Calculated properties

YB12 (Fm-3m)
functional: DFT (r2SCAN)
compression modulus: 223 GPa

rhombohedral Zr₃W₂C₅ (R3̄m)
functional: PET-OMat-S (machine-learned potential)
compression modulus: 263 GPa

hexagonal SnFe₂La (P6₃/mmc)
functional: MACE-MPA-0 (machine-learned potential)
compression modulus: 69 GPa

orthorhombic Sc₅As₄Te (Immm)
functional: PET-OMat-S (machine-learned potential)
compression modulus: 80 GPa